r2SCAN+rVV10 gives the etch step (*O)2SiF2 + CF3(g) → (*O)SiF2• + *OCF3 (CF3• breaking the Si-O back bond, from the O side) on non-crystalline SiO₂ bearing 4.1 fluorine atoms per nm² (1.45 nm² cell, site where one silicon atom initially has bonds of 1.56 and 1.58 Å to fluorine and 1.60 and 1.61 Å to oxygen and loses the 1.61 Å bond) (remark: one patch of a glass that a learned potential made; one site of one small amorphous model; the surface is metastable, as it has a lower form) a ZPE correction to E_a (adsorbed state → TS) of -0.03 eV, a vibrational zero-point correction to the saddle-point energy relative to the infinitely separated reactants of -0.01 eV, a ZPE(adsorbed reactant state) − ZPE(separated reactants) of 0.01 eV and a ZPE(product) − ZPE(separated reactants) of 0.04 eV.